Calculated properties

Calculations on a Ge substitutional on Al (Ge(Al)) (site 2 of 4) in Al₂TeSe [P3m1] (1 in 16) with LDA (remark: doubtful: it includes the strain energy of another functional's geometry) yield a substitutional energy of 1.62 eV.
With r²SCAN, we obtain for the (010) surface plane of fergusonite GdTaO₄ [C2/c] (11.0 Å film) a specific surface energy of 1.43 J/m^2.
With r²SCAN+SOC, we obtain for the Sr-Ir-In compound SrIrIn₂ [Cmcm] (remark: doubtful: it includes the strain energy of another functional's geometry) a formation enthalpy of -0.51 eV per atom.
Calculations on Fe₂GeO₅ [Cmcm] with SevenNet-l3i5 (machine-learned potential) (remark: without LO-TO splitting) yield a highest-frequency Γ mode without LO–TO splitting of 743 1/cm.
Calculations on a Te substitutional on P (Te(P)) (site 2 of 4) in InAl₇P₄As₄ [Pm] (1 in 16) with PBEsol yield a calculated widest DOS gap near the Fermi level EF of 1.468 eV and a calculated energy gap between occupied and unoccupied states of 0.000 eV.
With r²SCAN0, we obtain for a neutral N vacancy (4-fold site) in Al3NP2 [P3m1] (36-atom cell) (remark: doubtful) a calculated widest DOS gap near the Fermi level EF of 0.981 eV.
With PBEsol, we obtain for Ga2AlNAs2 [P3m1] a C33 of 183.2 GPa, a C44 of 37.64 GPa, a Poisson's ratio from the Hill-averaged bulk and shear moduli of 0.316 and an empirically predicted hardness HV of 5.265 GPa.
With WC, we obtain for an Ag substitutional on Pd (Ag(Pd)) in Pd-Al compound PdAl₂ [Fm3̄m] (1 in 8) a D(E) averaged from about 0.4 eV below to about 0.4 eV above EF of 0.388 states/eV per atom.
Calculations on the (112̄0) surface plane of Ti₂ZrMoC₄ (titanium zirconium molybdenum carbide) [R3m] (6.2 Å film) with HSE06 (remark: doubtful: it includes the strain energy of another functional's geometry) yield a specific surface energy of 3.24 J/m^2.
With PBEsol, we obtain for a (10-10) film of Rb2O (about 14 Å thick, with Na for the outermost Rb) an electron affinity of 2.52 eV.
Calculations on the (010) surface plane of MgCd₄Se₂Te₃ [Cm] (8.9 Å film) with r²SCAN+rVV10 yield a calculated E_gap of 1.99 eV.
Calculations on a neutral P antisite on the As site (P(As)) in Al₃PAsSb [C222] (72-atom cell, from the pure elements) with LDA (remark: doubtful: it includes the strain energy of another functional's geometry) yield a defect formation energy of -0.14 eV.
With HISS+SOC, we obtain for a (110) film of SrLaAgIn (about 8 Å thick, with Al for the outermost In) a workfunction of 3.10 eV.
With BEEF-vdW, we obtain for the neutral W vacancy (V(W)) in W-Mo compound WMo₃ [Pm3̄n] (32-atom cell) a D(E) averaged from about 0.4 eV below to about 0.4 eV above EF of 0.701 states/eV per atom.
With LDA, we obtain for Rb₂YScS₄ (rubidium yttrium scandium sulfide) [P3̄m1] an average electron effective mass of 0.72 m_0.
With PBEsol, we obtain for an As substitutional on S (As(S)) in MgHgS₂ (magnesium mercury sulfide) [I4̄2d] (1 in 16) (remark: doubtful) a net spin magnetization integrated over the cell of 0.110 Bohr magnetons and a maximum site-projected spin moment of 0.036 Bohr magnetons.